- Ag3Cu2Al5 [Cm], Ga substituting for Al (next to 1 Ag, 6 Al and 5 Cu), 1 in 15: SCAN+rVV10 density of states within about 0.4 eV of the Fermi energy 0.253 states/eV per atom
- MgZnO2 [Pmc21, No. 26]: HSE06 computed max. energy gap near EF 3.383 eV, computed energy separation between the highest filled and lowest empty states 3.383 eV; vs measured: Mg0.5Zn0.5O (alloy): band gap = 4.5 eV (film)
- MnFe2Co3 [Cmmm], (010) surface, 4.0 Å film: PBEsol work function 4.98 eV
- Ca5MgSe6 [P-62m]: PET-MAD-S 1.6 (machine-learned potential) volume per atom 30.7 A^3/atom
- TaMoSi2C4 [P3m1, No. 156], Ga_{Mo} center, 1/4 substitution: PBEsol substitution energy 0.58 eV
- MgAcReO6 [P312], (11-20) surface, 7.9 Å film: HSE06 computed direct band gap 2.243 eV
- molybdenum ditelluride (MoTe2), Nb_{Mo} center in a sheet, 1/12 substitution: HSE06 (remark: doubtful: it includes the strain energy of another functional's geometry) substitution energy -0.51 eV
- Hg2Zn2S3Se [Pm, No. 6], neutral Hg_{Zn} center (next to 2 S and 2 Se), 32-atom simulation cell, with respect to the elemental phases: PBEsol formation energy 1.14 eV
- RbCN4HO [P-1, No. 2]: PBEsol length of lattice vector a 4.847 angstrom, lattice parameter b 7.087 angstrom, lattice parameter c 7.675 angstrom
- Zr4NbPd3 [P4/mmm, No. 123]: PBEsol (remark: without LO-TO splitting) highest phonon wavenumber at q = 0 (without LO–TO splitting) 217 cm⁻¹
- Ba6Sr8Ni [R-3, No. 148]: PBEsol computed band gap Eg 0.00 eV
- ZrNi3Ge2Si2 [Pm, No. 6], neutral Si_{Ge} center (6-fold site), 32-atom simulation cell, with respect to the elemental phases: PET-OMAD-S (machine-learned potential) formation energy -0.70 eV
- NiAs-type aluminum arsenide [P63/mmc, No. 194], Hf_{Al} center, 1/18 substitution: LDA (remark: doubtful) density of states within about 0.4 eV of the Fermi energy 0.174 states/eV per atom
- Pb6Sn2Te3S5 [Cm]: HSE06 computed band gap Eg 0.70 eV
- MgCuP [F-43m, No. 216], neutral Cu_{Mg} center, cell size N_atoms = 24: SCAN (remark: doubtful) total spin moment per cell 0.407 Bohr magnetons, largest atomic spin magnetic moment 0.030 Bohr magnetons
- Ca2Pt2Cd, (010) film, thickness ~9 Å, Ni replacing the outermost Pt atoms: HSE06 (remark: doubtful) work function 3.15 eV
- Fe2AlCd11 [Cm, No. 8]: PBEsol net magnetization 0.27 μB per atom
- Mg4ZrNb3N8 [R-3m, No. 166], Pb_{Nb} center, 1/6 substitution: r2SCAN+SOC (remark: doubtful: it includes the strain energy of another functional's geometry) substitution energy 6.66 eV
- LiMnF4 [P21/c], (010) surface, 4.6 Å film: HSE06 largest atomic spin magnetic moment 3.407 Bohr magnetons
- LiCrSe2, (11-20) film, approximately 7 Å thick, {110} in cubic notation, with sodium replacing the outermost lithium: r2SCAN conduction band minimum below the vacuum level 4.13 eV
- NbW3S4Te4 [Pm, No. 6], Sc_{W} center (next to 1 S), 1/6 substitution: PBEsol density of states within about 0.4 eV of the Fermi energy 0.519 states/eV per atom
- Ga4P3As [R3m, No. 160], Si_{Ga} center (site 6 of 8), 1/24 substitution: r2SCAN length of lattice vector a 3.893 angstrom, lattice parameter c 75.97 angstrom, average distance from the dopant site to its 4 nearest neighbors 2.280 angstrom, change in cell volume per atom -0.331 %
- WTiO4 [P21212, No. 18], (100) facet, 4.6 Å thin film: SOGGA ionization potential 5.39 eV
- Ca2Rh3NiGa4 [P-4m2, No. 115], neutral Ga_{Rh} center (4-fold site), 30-atom simulation cell, with respect to the elemental phases: HSE06 (remark: doubtful: it includes the strain energy of another functional's geometry) formation energy 1.85 eV